H-terminated Si(100)-(2×1) (one H per dimer atom), surface Si atom (bonded to H and 2 Si, and to O of the adsorbate; level with the adsorbate-free surface's top heavy atom) beside reacted SOCl2 (split into ClOS (on Si) and Cl (on Si)), adsorbate coverage of 0.85 per nm²
functional: HSE06 ΔSCF on r²SCAN+rVV10 geometries
remark: its lab check passed, but had no case like this; other products may be lower
Si 2p3/2 binding energy (referenced to the vacuum level of the adsorbate-free surface, calibrated to one measured line): 105.01 eV
XPS chemical shift of Si 2p3/2 from the substrate component: 1.10 eV

a-SiO₂ with OH coverage of 4.1 nm⁻², Si atom (in C4H12NSi; bonded to N and 2 C, and to O of the surface) of the adsorbed product of the step O-H* + SiMe2(NMe2)2 → O-SiMe2(NMe2)* + HNMe2, adsorbate coverage of 0.69 per nm²
functional: r²SCAN ΔSCF on r²SCAN+rVV10 geometries
remark: its lab check passed, but had no case like this; one small patch, and a learned potential made the glass; the surface is metastable, as it has a lower form; the product may have lower forms
Si 2p3/2 binding energy (referenced to the vacuum level of the adsorbate-free surface, calibrated to one measured line): 107.15 eV
XPS chemical shift of Si 2p3/2 from the substrate component: -1.71 eV
Si 2p3/2 core-level shift excluding final-state screening, relative to the same line of the substrate: -1.53 eV
Si 2p3/2 XPS shift due to final-state effects, measured from the substrate's own peak: -0.18 eV

bare NiSi (010) substrate (Pnma axes, b < a, c), surface Si atom (bonded to 4 Ni and Si, and to C of the adsorbate; 0.1 Å above the adsorbate-free surface's top heavy atom) beside reacted CF3 (split into CF2 (on Si) and F (on Si)), adsorbate coverage of 0.89 per nm²
functional: r²SCAN ΔSCF on r²SCAN+rVV10 geometries
remark: its lab check passed, but had no case like this; the thin slab distorts; the surface is metastable, as it has a lower form; other products may be lower
Si 2p3/2 XPS peak position on a Fermi-referenced binding-energy scale calibrated with one measured line: 99.15 eV
XPS chemical shift of Si 2p3/2 from the substrate component: -0.42 eV
Si 2p3/2 core-level shift excluding final-state screening, relative to the same line of the substrate: -0.45 eV
Si 2p3/2 XPS shift due to final-state effects, measured from the substrate's own peak: 0.03 eV

clean CoSi₂(111) surface with Si–Co–Si trilayer termination, surface Si atom (bonded to 3 Co and 2 Si, and to O of the adsorbate; 0.1 Å below the adsorbate-free surface's top heavy atom) beside intact adsorbed W(CO)6, adsorbate coverage of 0.91 per nm²
functional: RPBE ΔSCF on r²SCAN+rVV10 geometries
remark: its lab check passed, but had no case like this; partly dissociated, with a bond stretched by over 18%; at best metastable, as a reacted form is lower
Si 2p3/2 XPS peak position on a Fermi-referenced binding-energy scale calibrated with one measured line: 99.71 eV
XPS chemical shift of Si 2p3/2 from the substrate component: 0.21 eV